Relaxed structures from a DFT study of F at the coincidence interface of Cu(111) with Al-terminated α-Al2O3(0001)

They can include metastable forms and reference structures, such as a clean host or a free molecule. Learned potentials proposed many of the starting structures, and made any amorphous part.

A periodic cell (Al32Cu94FO48), relaxed in r2SCAN with the first 29 atoms held:
175
Lattice="8.8491 2.1896 0 -6.3208 6.5688 0 0 0 25.072" pbc="T T T"
O 0.329 1.472 20.946
O -5.209 5.547 20.946
O 1.09 8.306 20.946
O -2.054 2.278 20.986
O 4.766 2.576 20.965
O 2.378 3.343 20.965
O -0.176 3.919 20.971
O -2.837 4.761 20.971
O 4.236 5.027 20.965
O 1.584 5.838 20.986
O -0.777 6.645 20.971
O -3.319 7.209 20.986
Al 1.89 1.812 21.514
Al 6.335 2.918 21.514
Al -1.263 5.108 21.515
Al 3.155 6.215 21.514
Cu -2.489 2.88 23.58
Cu 0.013 2.957 23.582
Cu -3.765 5.079 23.582
Cu 1.279 5.161 23.58
Cu -2.58 7.284 23.58
Cu -0.038 7.289 23.582
Cu 2.517 2.939 23.73
Cu 5.046 2.898 23.73
Cu 3.817 5.109 23.73
Cu 1.235 0.764 23.788
Cu 7.571 2.875 23.788
Cu 2.574 7.307 23.788
Cu -1.263 5.108 23.91
Cu -1.262 2.221 0.647
Cu -3.787 6.551 0.645
Cu 1.224 6.575 0.642
Cu 1.233 2.214 0.683
Cu 3.764 2.19 0.657
Cu 6.304 2.174 0.684
Cu 8.84 2.196 0.73
Cu -2.57 4.346 0.68
Cu 0.035 4.377 0.686
Cu 2.518 4.403 0.657
Cu 5.058 4.372 0.66
Cu -1.293 6.619 0.678
Cu 3.806 6.582 0.688
Cu -0.026 1.474 2.746
Cu 2.493 1.463 2.71
Cu 5.023 1.48 2.729
Cu -1.286 3.661 2.723
Cu 1.248 3.659 2.739
Cu 3.763 3.657 2.717
Cu 6.306 3.656 2.716
Cu -5.072 5.847 2.743
Cu -2.549 5.839 2.712
Cu -0.031 5.848 2.714
Cu 5.028 5.833 2.738
Cu 2.499 5.858 2.712
Cu 1.235 8.038 2.737
Cu 1.224 0.748 4.807
Cu -2.561 2.928 4.793
Cu -0.043 2.938 4.799
Cu 2.48 2.934 4.789
Cu 5.014 2.937 4.778
Cu 7.548 2.942 4.809
Cu -3.822 5.122 4.783
Cu -1.3 5.123 4.785
Cu 1.222 5.134 4.78
Cu 3.75 5.122 4.782
Cu -2.576 7.312 4.763
Cu -0.041 7.317 4.769
Cu 2.489 7.325 4.792
Cu 3.717 2.208 6.823
Cu 6.266 2.208 6.834
Cu -2.568 4.394 6.844
Cu -0.056 4.393 6.848
Cu 2.47 4.41 6.838
Cu 5.008 4.383 6.842
Cu -1.321 6.598 6.808
Cu 1.208 6.602 6.843
Cu 3.747 6.598 6.824
Cu -1.31 2.213 6.905
Cu 1.197 2.21 6.875
Cu 8.793 2.225 6.883
Cu -3.842 6.59 6.851
Cu 4.95 1.496 8.84
Cu 5.014 5.828 8.85
Cu 2.43 1.474 8.938
Cu 6.278 3.649 8.938
Cu 1.189 3.685 8.915
Cu 3.71 3.673 8.872
Cu -0.098 5.847 8.85
Cu -5.129 5.875 8.905
Cu -2.576 5.875 8.88
Cu 2.495 5.9 8.883
Cu 1.199 8.063 8.918
Cu -0.055 1.511 9.038
Cu -1.319 3.665 8.989
Cu -3.855 5.041 10.807
Cu 1.204 5.347 10.829
Cu -0.21 7.343 10.817
Cu 2.491 2.936 10.905
Cu 4.981 2.911 10.925
Cu 3.735 5.129 10.925
Cu -2.632 2.902 11.035
Cu -1.415 5.147 10.995
Cu 1.172 0.718 11.095
Cu 7.507 2.884 11.067
Cu -2.646 7.331 11.072
Cu 2.495 7.378 11.064
F 0.814 3.889 12.201
Cu -0.904 2.443 12.673
Cu 3.832 3.657 12.835
Cu -3.8 6.058 12.847
Cu 0.822 6.96 12.819
Al 0.014 0.023 13.636
Al 4.443 1.109 13.644
Al -3.149 3.292 13.642
Al 1.217 4.309 13.855
O -1.069 1.179 14.328
O 3.368 2.276 14.348
O -1.581 3.629 14.304
O -4.218 4.481 14.294
O 2.821 4.71 14.31
O 0.198 5.589 14.336
O -0.323 8.002 14.311
O 0.767 2.798 14.444
O 5.201 3.982 14.358
O -2.378 6.173 14.35
O -4.775 6.897 14.39
O 2.061 7.269 14.356
Al 1.915 1.809 15.338
Al 6.325 2.918 15.283
Al -1.264 5.112 15.288
Al 3.182 6.204 15.276
Al -0.618 2.537 15.623
Al 3.806 3.644 15.629
Al -3.785 5.833 15.627
Al 0.635 6.939 15.621
O 7.309 1.898 16.538
O 4.955 2.573 16.543
O -0.277 4.088 16.541
O 6.721 4.279 16.538
O -2.634 4.761 16.534
O 4.151 5.182 16.533
O 1.791 5.852 16.526
O -0.866 6.47 16.544
O 3.563 7.554 16.544
O 2.889 0.792 16.561
O 0.527 1.474 16.582
O 2.311 3.186 16.564
Al -3.153 3.28 17.458
Al 1.269 4.376 17.465
Al -1.888 7.661 17.467
Al 2.533 8.748 17.461
Al 1.897 1.819 17.923
Al 6.326 2.917 17.901
Al -1.258 5.107 17.903
Al 3.168 6.198 17.897
O -0.976 1.034 18.763
O 3.454 2.127 18.772
O 0.855 3.018 18.766
O -1.773 3.61 18.764
O 5.282 4.109 18.762
O -4.128 4.318 18.756
O 2.653 4.706 18.766
O 0.294 5.413 18.765
O -2.298 6.297 18.768
O -4.928 6.887 18.768
O 2.12 7.387 18.753
O -0.507 7.987 18.759
Al -0.634 2.553 19.801
Al 3.795 3.648 19.809
Al -3.787 5.838 19.802
Al 0.636 6.93 19.8
Al 4.433 1.099 20.04
Al 1.267 4.37 20.04
Al 5.682 5.476 20.037
Al -6.319 6.567 20.025

A slab (Al32Cu94FO48), relaxed in r2SCAN with the first 29 atoms held:
175
Lattice="8.8491 2.1896 0 -6.3208 6.5688 0 0 0 36.88" pbc="T T F"
O 0.33 1.472 13.375
O -2.054 2.278 13.415
O 4.767 2.576 13.393
O 2.378 3.343 13.393
O -0.175 3.919 13.4
O -2.837 4.761 13.4
O 4.237 5.027 13.393
O -5.208 5.547 13.375
O 1.584 5.838 13.415
O -0.777 6.645 13.4
O -3.318 7.209 13.415
O 1.09 8.306 13.375
Al 1.89 1.812 13.943
Al 6.336 2.918 13.943
Al -1.263 5.108 13.944
Al 3.155 6.215 13.943
Cu -2.489 2.88 16.008
Cu 0.013 2.957 16.011
Cu -3.764 5.079 16.011
Cu 1.28 5.161 16.008
Cu -2.579 7.284 16.008
Cu -0.038 7.289 16.011
Cu 1.235 0.764 16.216
Cu 2.517 2.939 16.158
Cu 5.047 2.898 16.158
Cu 7.571 2.875 16.216
Cu 3.818 5.109 16.158
Cu 2.575 7.307 16.216
Cu -1.263 5.108 16.338
Al -3.159 3.283 6.5
Al 1.266 4.379 6.5
Al -6.319 6.568 6.5
Al -1.895 7.663 6.5
O -1.109 1.205 6.765
O 3.316 2.299 6.766
O 0.777 2.815 6.766
O -1.56 3.643 6.767
O 5.201 3.909 6.766
O -4.268 4.488 6.766
O 2.864 4.737 6.766
O 0.155 5.583 6.767
O -2.383 6.099 6.767
O -4.721 6.927 6.765
O 2.041 7.194 6.765
O -0.297 8.021 6.766
Al 1.898 1.824 7.717
Al 6.322 2.919 7.717
Al -1.263 5.108 7.72
Al 3.162 6.203 7.717
Al -0.631 2.554 7.954
Al 3.794 3.649 7.954
Al -3.791 5.838 7.954
Al 0.633 6.933 7.954
O 2.886 0.793 8.974
O 0.511 1.485 8.971
O 7.309 1.888 8.971
O 4.935 2.58 8.975
O 2.298 3.195 8.975
O -0.276 4.077 8.976
O 6.721 4.29 8.974
O -2.649 4.77 8.976
O 4.149 5.171 8.974
O 1.775 5.863 8.974
O -0.863 6.478 8.976
O 3.561 7.573 8.971
Al -3.159 3.284 9.879
Al 1.265 4.378 9.878
Al -6.319 6.568 9.873
Al -1.894 7.663 9.879
Al 1.899 1.825 10.303
Al 6.32 2.919 10.303
Al -1.263 5.108 10.305
Al 3.162 6.201 10.303
O -0.982 1.035 11.194
O 3.445 2.126 11.203
O 0.86 3.013 11.196
O -1.775 3.619 11.204
O 5.287 4.108 11.203
O -4.139 4.317 11.196
O 2.65 4.712 11.203
O 0.284 5.409 11.204
O -2.297 6.297 11.204
O -4.931 6.902 11.194
O 2.124 7.388 11.194
O -0.51 7.995 11.196
Al -0.633 2.554 12.204
Al 3.794 3.649 12.213
Al -3.79 5.84 12.204
Al 0.634 6.931 12.204
Al -6.319 6.568 12.437
Al 4.432 1.099 12.451
Al 1.266 4.37 12.451
Al 5.683 5.476 12.451
Cu -1.25 2.21 18.143
Cu -3.776 6.538 18.141
Cu 1.236 6.561 18.142
Cu 1.248 2.201 18.184
Cu 3.777 2.178 18.159
Cu 6.315 2.16 18.183
Cu -2.558 4.335 18.182
Cu 0.048 4.367 18.183
Cu 2.533 4.391 18.16
Cu 5.07 4.361 18.16
Cu -1.281 6.607 18.185
Cu 3.815 6.569 18.184
Cu 2.529 8.753 18.236
Cu 2.519 1.436 20.213
Cu -0.004 1.455 20.247
Cu 5.047 1.456 20.241
Cu -1.261 3.641 20.221
Cu 1.274 3.636 20.24
Cu 3.79 3.635 20.222
Cu 6.331 3.633 20.214
Cu -5.051 5.821 20.246
Cu -2.529 5.816 20.221
Cu -0.01 5.827 20.222
Cu 2.521 5.836 20.214
Cu 5.049 5.813 20.24
Cu 1.255 8.009 20.245
Cu 1.256 0.71 22.306
Cu -2.526 2.899 22.282
Cu -0.006 2.91 22.299
Cu 2.523 2.897 22.288
Cu 5.054 2.906 22.289
Cu 7.582 2.902 22.306
Cu -3.794 5.088 22.298
Cu -1.271 5.092 22.299
Cu 1.255 5.101 22.283
Cu 3.781 5.094 22.287
Cu -2.542 7.275 22.282
Cu -0.013 7.279 22.297
Cu 2.52 7.285 22.306
Cu 3.782 2.162 24.336
Cu 2.512 4.362 24.337
Cu 5.051 4.362 24.336
Cu -1.266 2.17 24.367
Cu 1.249 2.17 24.357
Cu 6.312 2.165 24.357
Cu -2.533 4.351 24.36
Cu -0.007 4.368 24.36
Cu -3.807 6.54 24.368
Cu -1.285 6.546 24.36
Cu 1.248 6.557 24.368
Cu 3.784 6.552 24.357
Cu 2.517 8.738 24.395
Cu 2.513 1.426 26.4
Cu 5.036 1.432 26.404
Cu -1.262 3.622 26.427
Cu 1.255 3.626 26.406
Cu 3.779 3.62 26.37
Cu 6.313 3.621 26.401
Cu -2.547 5.795 26.426
Cu -0.021 5.822 26.427
Cu 2.512 5.814 26.402
Cu 5.046 5.803 26.405
Cu -0.004 1.438 26.459
Cu -5.069 5.798 26.457
Cu 1.24 8.005 26.458
Cu 2.49 2.861 28.428
Cu 5.078 2.877 28.426
Cu 3.771 5.112 28.427
Cu 1.26 0.681 28.502
Cu -2.508 2.9 28.464
Cu 0.006 2.905 28.505
Cu 7.581 2.904 28.503
Cu -3.8 5.052 28.502
Cu -1.277 5.077 28.475
Cu 1.224 5.1 28.465
Cu -2.547 7.23 28.462
Cu -0.037 7.275 28.503
Cu 2.497 7.267 28.501
Cu 3.804 2.118 30.327
Cu 2.474 4.344 30.328
Cu 5.065 4.38 30.327
F 3.781 3.614 31.725

A slab (Al32Cu95FO48), relaxed in r2SCAN with the first 29 atoms held:
176
Lattice="8.8491 2.1896 0 -6.3208 6.5688 0 0 0 36.88" pbc="T T F"
O 0.33 1.472 13.375
O -2.054 2.278 13.415
O 4.767 2.576 13.393
O 2.378 3.343 13.393
O -0.175 3.919 13.4
O -2.837 4.761 13.4
O 4.237 5.027 13.393
O -5.208 5.547 13.375
O 1.584 5.838 13.415
O -0.777 6.645 13.4
O -3.318 7.209 13.415
O 1.09 8.306 13.375
Al 1.89 1.812 13.943
Al 6.336 2.918 13.943
Al -1.263 5.108 13.944
Al 3.155 6.215 13.943
Cu -2.489 2.88 16.008
Cu 0.013 2.957 16.011
Cu -3.764 5.079 16.011
Cu 1.28 5.161 16.008
Cu -2.579 7.284 16.008
Cu -0.038 7.289 16.011
Cu 1.235 0.764 16.216
Cu 2.517 2.939 16.158
Cu 5.047 2.898 16.158
Cu 7.571 2.875 16.216
Cu 3.818 5.109 16.158
Cu 2.575 7.307 16.216
Cu -1.263 5.108 16.338
Al -3.159 3.283 6.498
Al 1.266 4.379 6.5
Al -6.319 6.568 6.498
Al -1.895 7.663 6.498
O -1.109 1.205 6.764
O 3.316 2.299 6.765
O 0.777 2.815 6.764
O -1.561 3.643 6.766
O 5.201 3.91 6.765
O -4.268 4.489 6.765
O 2.865 4.737 6.764
O 0.155 5.583 6.766
O -2.383 6.099 6.766
O -4.721 6.927 6.764
O 2.041 7.194 6.764
O -0.297 8.021 6.765
Al 1.898 1.824 7.716
Al 6.322 2.919 7.716
Al -1.263 5.108 7.718
Al 3.162 6.203 7.716
Al -0.631 2.554 7.952
Al 3.794 3.649 7.953
Al -3.791 5.838 7.953
Al 0.633 6.933 7.952
O 2.886 0.793 8.973
O 0.511 1.485 8.97
O 7.309 1.888 8.97
O 4.935 2.58 8.973
O 2.298 3.195 8.973
O -0.276 4.077 8.974
O 6.721 4.29 8.973
O -2.649 4.77 8.975
O 4.149 5.171 8.973
O 1.775 5.863 8.972
O -0.863 6.478 8.974
O 3.561 7.573 8.97
Al -3.159 3.284 9.877
Al 1.265 4.378 9.878
Al -6.319 6.568 9.872
Al -1.894 7.663 9.878
Al 1.899 1.825 10.302
Al 6.321 2.919 10.302
Al -1.263 5.108 10.304
Al 3.162 6.201 10.302
O -0.982 1.035 11.193
O 3.445 2.126 11.203
O 0.86 3.013 11.195
O -1.775 3.619 11.204
O 5.287 4.108 11.203
O -4.139 4.317 11.195
O 2.65 4.712 11.203
O 0.284 5.409 11.203
O -2.297 6.297 11.204
O -4.931 6.902 11.193
O 2.124 7.388 11.193
O -0.51 7.995 11.195
Al -0.633 2.554 12.203
Al 3.794 3.648 12.213
Al -3.79 5.84 12.204
Al 0.634 6.931 12.204
Al -6.319 6.568 12.437
Al 4.432 1.099 12.451
Al 1.267 4.37 12.451
Al 5.682 5.476 12.45
Cu -1.249 2.212 18.143
Cu -3.774 6.538 18.141
Cu 1.236 6.563 18.143
Cu 1.249 2.202 18.185
Cu 3.777 2.178 18.16
Cu 6.316 2.163 18.184
Cu -2.555 4.338 18.186
Cu 0.049 4.367 18.184
Cu 2.534 4.392 18.157
Cu 5.071 4.363 18.159
Cu -1.28 6.609 18.186
Cu 3.817 6.57 18.186
Cu 2.53 8.754 18.233
Cu 2.52 1.436 20.216
Cu -0.002 1.456 20.245
Cu 5.048 1.458 20.243
Cu -1.257 3.642 20.227
Cu 1.277 3.639 20.24
Cu 3.792 3.637 20.219
Cu 6.33 3.638 20.216
Cu -5.05 5.825 20.244
Cu -2.528 5.821 20.227
Cu -0.008 5.829 20.224
Cu 2.521 5.835 20.214
Cu 5.05 5.817 20.24
Cu 1.256 8.012 20.246
Cu 1.258 0.713 22.308
Cu -2.527 2.907 22.286
Cu 0.004 2.91 22.301
Cu 2.529 2.897 22.288
Cu 5.053 2.911 22.292
Cu 7.58 2.91 22.304
Cu -3.793 5.093 22.298
Cu -1.268 5.098 22.304
Cu 1.256 5.099 22.289
Cu 3.783 5.096 22.283
Cu -2.535 7.282 22.294
Cu -0.011 7.281 22.299
Cu 2.522 7.284 22.299
Cu 2.519 4.36 24.333
Cu 5.049 4.367 24.34
Cu -1.264 2.188 24.361
Cu 1.267 2.165 24.368
Cu 3.79 2.168 24.361
Cu 6.308 2.168 24.355
Cu -2.533 4.364 24.366
Cu -0.008 4.368 24.366
Cu -3.797 6.546 24.368
Cu -1.277 6.551 24.38
Cu 1.248 6.554 24.365
Cu 3.787 6.552 24.354
Cu 2.508 8.735 24.372
Cu -0.01 1.439 26.414
Cu 2.538 1.418 26.439
Cu 1.255 3.623 26.398
Cu 3.781 3.633 26.393
Cu 6.317 3.63 26.379
Cu -5.074 5.82 26.412
Cu 2.517 5.812 26.388
Cu 5.054 5.814 26.404
Cu 5.052 1.426 26.451
Cu -1.266 3.643 26.453
Cu -2.532 5.811 26.459
Cu -0.017 5.826 26.451
Cu 1.23 8 26.453
Cu 2.514 2.858 28.437
Cu 5.054 2.899 28.416
Cu 1.253 5.08 28.423
Cu 3.814 5.118 28.431
Cu 1.237 0.707 28.48
Cu -2.535 2.906 28.461
Cu -0.029 2.862 28.51
Cu 7.599 2.9 28.475
Cu -1.273 5.018 28.54
Cu -3.837 5.084 28.453
Cu -2.592 7.292 28.532
Cu 2.531 7.303 28.471
Cu 0.063 7.313 28.583
F -1.306 6.522 29.938
Cu 6.239 3.628 30.332
Cu 2.532 5.766 30.345
Cu 1.351 3.641 30.358
Cu 3.807 3.674 30.368

A slab (Al32Cu95FO48), relaxed in r2SCAN with the first 29 atoms held:
176
Lattice="8.8491 2.1896 0 -6.3208 6.5688 0 0 0 36.88" pbc="T T F"
O 0.33 1.472 13.375
O -2.054 2.278 13.415
O 4.767 2.576 13.393
O 2.378 3.343 13.393
O -0.175 3.919 13.4
O -2.837 4.761 13.4
O 4.237 5.027 13.393
O -5.208 5.547 13.375
O 1.584 5.838 13.415
O -0.777 6.645 13.4
O -3.318 7.209 13.415
O 1.09 8.306 13.375
Al 1.89 1.812 13.943
Al 6.336 2.918 13.943
Al -1.263 5.108 13.944
Al 3.155 6.215 13.943
Cu -2.489 2.88 16.008
Cu 0.013 2.957 16.011
Cu -3.764 5.079 16.011
Cu 1.28 5.161 16.008
Cu -2.579 7.284 16.008
Cu -0.038 7.289 16.011
Cu 1.235 0.764 16.216
Cu 2.517 2.939 16.158
Cu 5.047 2.898 16.158
Cu 7.571 2.875 16.216
Cu 3.818 5.109 16.158
Cu 2.575 7.307 16.216
Cu -1.263 5.108 16.338
Al -3.159 3.283 6.499
Al 1.266 4.379 6.5
Al -6.319 6.568 6.5
Al -1.895 7.663 6.5
O -1.109 1.205 6.765
O 3.316 2.299 6.766
O 0.777 2.815 6.766
O -1.56 3.643 6.767
O 5.201 3.909 6.766
O -4.268 4.488 6.766
O 2.864 4.737 6.766
O 0.155 5.583 6.767
O -2.383 6.099 6.767
O -4.721 6.926 6.765
O 2.041 7.194 6.765
O -0.297 8.021 6.766
Al 1.898 1.824 7.717
Al 6.322 2.919 7.717
Al -1.263 5.108 7.72
Al 3.162 6.203 7.717
Al -0.631 2.554 7.954
Al 3.794 3.649 7.954
Al -3.791 5.838 7.954
Al 0.633 6.933 7.954
O 2.886 0.793 8.973
O 0.511 1.485 8.971
O 7.309 1.888 8.971
O 4.935 2.58 8.975
O 2.298 3.195 8.974
O -0.276 4.077 8.976
O 6.721 4.29 8.974
O -2.649 4.77 8.976
O 4.149 5.171 8.975
O 1.775 5.863 8.974
O -0.863 6.478 8.975
O 3.562 7.573 8.972
Al -3.159 3.284 9.878
Al 1.265 4.378 9.879
Al -6.319 6.568 9.873
Al -1.894 7.663 9.879
Al 1.899 1.825 10.303
Al 6.321 2.919 10.303
Al -1.263 5.108 10.305
Al 3.163 6.201 10.303
O -0.982 1.035 11.194
O 3.445 2.126 11.203
O 0.86 3.013 11.196
O -1.775 3.619 11.204
O 5.287 4.108 11.203
O -4.139 4.317 11.196
O 2.65 4.712 11.203
O 0.284 5.409 11.204
O -2.297 6.297 11.204
O -4.931 6.902 11.194
O 2.124 7.388 11.194
O -0.51 7.995 11.196
Al -0.633 2.554 12.204
Al 3.794 3.649 12.213
Al -3.79 5.84 12.204
Al 0.634 6.931 12.204
Al -6.319 6.568 12.437
Al 4.433 1.099 12.451
Al 1.267 4.37 12.451
Al 5.683 5.476 12.451
Cu -1.248 2.209 18.144
Cu -3.773 6.537 18.142
Cu 1.237 6.561 18.143
Cu 1.25 2.201 18.184
Cu 3.778 2.177 18.158
Cu 6.316 2.16 18.183
Cu -2.556 4.334 18.183
Cu 0.049 4.367 18.184
Cu 2.533 4.39 18.16
Cu 5.071 4.362 18.16
Cu -1.279 6.607 18.186
Cu 3.817 6.569 18.185
Cu 2.53 8.753 18.235
Cu 2.524 1.435 20.215
Cu 0.001 1.455 20.247
Cu 5.049 1.456 20.24
Cu -1.258 3.639 20.224
Cu 1.276 3.634 20.243
Cu 3.792 3.635 20.218
Cu 6.331 3.634 20.215
Cu -5.047 5.821 20.245
Cu -2.525 5.815 20.223
Cu -0.008 5.825 20.225
Cu 2.523 5.833 20.214
Cu 5.051 5.813 20.243
Cu 1.258 8.009 20.241
Cu 1.265 0.712 22.306
Cu -2.525 2.901 22.287
Cu -0.001 2.905 22.308
Cu 2.528 2.896 22.292
Cu 5.053 2.907 22.287
Cu 7.584 2.903 22.298
Cu -3.788 5.088 22.303
Cu -1.265 5.086 22.305
Cu 1.259 5.093 22.287
Cu 3.781 5.089 22.289
Cu -2.532 7.273 22.286
Cu -0.009 7.279 22.292
Cu 2.525 7.282 22.296
Cu 3.785 2.16 24.345
Cu 6.311 2.17 24.345
Cu 5.052 4.362 24.341
Cu 1.253 6.548 24.349
Cu 3.789 6.547 24.35
Cu -1.269 2.168 24.369
Cu 1.259 2.167 24.374
Cu -2.532 4.353 24.374
Cu -0.001 4.357 24.375
Cu 2.516 4.354 24.352
Cu -3.793 6.547 24.373
Cu -1.27 6.539 24.363
Cu 2.525 8.738 24.365
Cu -0.015 1.423 26.439
Cu 2.522 1.433 26.442
Cu 5.047 1.424 26.396
Cu -1.269 3.62 26.43
Cu 1.263 3.619 26.441
Cu 3.784 3.613 26.387
Cu 6.312 3.619 26.413
Cu -5.061 5.806 26.417
Cu -2.533 5.812 26.439
Cu 0.004 5.806 26.437
Cu 2.515 5.807 26.395
Cu 5.043 5.804 26.416
Cu 1.249 8.001 26.403
Cu 5.064 2.905 28.414
Cu 3.797 5.09 28.444
Cu 2.537 7.266 28.438
Cu 1.238 0.689 28.485
Cu -2.529 2.896 28.465
Cu -0.022 2.881 28.471
Cu 2.492 2.865 28.501
Cu 7.568 2.879 28.523
Cu -3.799 5.077 28.479
Cu -1.274 5.073 28.483
Cu 1.267 5.059 28.521
Cu -0.003 7.24 28.46
Cu -2.551 7.255 28.507
Cu 3.818 3.626 30.341
Cu 5.129 1.575 30.353
Cu 2.683 5.773 30.437
Cu 1.253 7.91 30.414
F 2.016 6.889 31.836

A slab (Al32Cu95O48), relaxed in r2SCAN with the first 29 atoms held:
175
Lattice="8.8491 2.1896 0 -6.3208 6.5688 0 0 0 36.88" pbc="T T F"
O 0.33 1.472 13.375
O -2.054 2.278 13.415
O 4.767 2.576 13.393
O 2.378 3.343 13.393
O -0.175 3.919 13.4
O -2.837 4.761 13.4
O 4.237 5.027 13.393
O -5.208 5.547 13.375
O 1.584 5.838 13.415
O -0.777 6.645 13.4
O -3.318 7.209 13.415
O 1.09 8.306 13.375
Al 1.89 1.812 13.943
Al 6.336 2.918 13.943
Al -1.263 5.108 13.944
Al 3.155 6.215 13.943
Cu -2.489 2.88 16.008
Cu 0.013 2.957 16.011
Cu -3.764 5.079 16.011
Cu 1.28 5.161 16.008
Cu -2.579 7.284 16.008
Cu -0.038 7.289 16.011
Cu 1.235 0.764 16.216
Cu 2.517 2.939 16.158
Cu 5.047 2.898 16.158
Cu 7.571 2.875 16.216
Cu 3.818 5.109 16.158
Cu 2.575 7.307 16.216
Cu -1.263 5.108 16.338
Al -3.159 3.284 6.499
Al 1.266 4.379 6.499
Al -6.319 6.568 6.499
Al -1.895 7.663 6.499
O -1.109 1.205 6.765
O 3.316 2.299 6.765
O 0.777 2.816 6.766
O -1.56 3.643 6.766
O 5.201 3.91 6.765
O -4.268 4.489 6.766
O 2.864 4.737 6.765
O 0.155 5.583 6.766
O -2.383 6.099 6.766
O -4.721 6.927 6.765
O 2.041 7.194 6.765
O -0.297 8.021 6.766
Al 1.898 1.824 7.717
Al 6.322 2.919 7.717
Al -1.263 5.108 7.719
Al 3.162 6.203 7.717
Al -0.631 2.554 7.953
Al 3.794 3.649 7.953
Al -3.791 5.838 7.953
Al 0.633 6.933 7.953
O 2.886 0.793 8.973
O 0.511 1.485 8.971
O 7.309 1.888 8.971
O 4.935 2.58 8.974
O 2.298 3.195 8.974
O -0.276 4.077 8.975
O 6.721 4.29 8.973
O -2.649 4.77 8.975
O 4.149 5.171 8.974
O 1.775 5.863 8.973
O -0.863 6.478 8.975
O 3.561 7.573 8.971
Al -3.159 3.284 9.878
Al 1.265 4.378 9.878
Al -6.319 6.568 9.872
Al -1.894 7.663 9.878
Al 1.899 1.825 10.302
Al 6.32 2.919 10.302
Al -1.263 5.108 10.305
Al 3.162 6.201 10.302
O -0.982 1.035 11.193
O 3.445 2.126 11.203
O 0.86 3.013 11.195
O -1.775 3.619 11.204
O 5.287 4.108 11.203
O -4.139 4.317 11.195
O 2.65 4.712 11.203
O 0.284 5.409 11.204
O -2.297 6.297 11.204
O -4.931 6.902 11.193
O 2.124 7.388 11.193
O -0.51 7.995 11.195
Al -0.633 2.554 12.204
Al 3.794 3.649 12.213
Al -3.79 5.84 12.204
Al 0.634 6.931 12.204
Al -6.319 6.568 12.437
Al 4.433 1.099 12.451
Al 1.266 4.37 12.451
Al 5.682 5.476 12.451
Cu -1.248 2.211 18.144
Cu -3.773 6.538 18.142
Cu 1.237 6.562 18.143
Cu 1.25 2.201 18.185
Cu 3.778 2.178 18.158
Cu 6.316 2.162 18.183
Cu -2.555 4.336 18.185
Cu 0.049 4.367 18.183
Cu 2.533 4.392 18.16
Cu 5.072 4.363 18.16
Cu -1.279 6.608 18.185
Cu 3.817 6.57 18.185
Cu 2.53 8.755 18.233
Cu 2.524 1.438 20.216
Cu 0.001 1.457 20.247
Cu 5.049 1.459 20.24
Cu -1.258 3.642 20.227
Cu 1.276 3.636 20.243
Cu 3.792 3.638 20.219
Cu 6.331 3.637 20.214
Cu -5.046 5.825 20.244
Cu -2.525 5.819 20.224
Cu -0.007 5.827 20.222
Cu 2.524 5.836 20.214
Cu 5.051 5.816 20.244
Cu 1.258 8.012 20.24
Cu 1.264 0.716 22.307
Cu -2.526 2.903 22.289
Cu 0 2.908 22.308
Cu 2.528 2.899 22.294
Cu 5.052 2.91 22.289
Cu 7.584 2.906 22.297
Cu -3.788 5.093 22.301
Cu -1.265 5.091 22.304
Cu 1.259 5.097 22.283
Cu 3.783 5.092 22.291
Cu -2.533 7.278 22.289
Cu -0.009 7.282 22.289
Cu 2.526 7.286 22.295
Cu 6.312 2.173 24.343
Cu 2.514 4.361 24.35
Cu 5.052 4.365 24.347
Cu 1.253 6.553 24.345
Cu 3.789 6.552 24.35
Cu -1.269 2.171 24.371
Cu 1.259 2.172 24.377
Cu 3.785 2.167 24.35
Cu -2.531 4.359 24.371
Cu 0 4.361 24.371
Cu -1.271 6.546 24.36
Cu -3.796 6.552 24.374
Cu 2.524 8.741 24.366
Cu -0.011 1.426 26.439
Cu 2.523 1.44 26.444
Cu 5.045 1.432 26.397
Cu -1.269 3.623 26.428
Cu 1.264 3.624 26.443
Cu 3.777 3.624 26.388
Cu 6.314 3.62 26.417
Cu -5.063 5.811 26.422
Cu -2.533 5.82 26.436
Cu -0.002 5.809 26.421
Cu 2.511 5.817 26.396
Cu 5.048 5.815 26.413
Cu 1.247 8.004 26.409
Cu 5.061 2.91 28.416
Cu 3.812 5.094 28.423
Cu -0.032 7.232 28.443
Cu 1.248 0.702 28.487
Cu -2.527 2.896 28.471
Cu -0.02 2.885 28.472
Cu 2.499 2.881 28.515
Cu 7.578 2.891 28.516
Cu -3.793 5.085 28.481
Cu -1.286 5.068 28.48
Cu 1.236 5.065 28.501
Cu -2.555 7.263 28.511
Cu 2.551 7.284 28.451
Cu 5.139 1.58 30.364
Cu 3.855 3.668 30.354
Cu 2.601 5.781 30.357
Cu 1.228 7.801 30.372
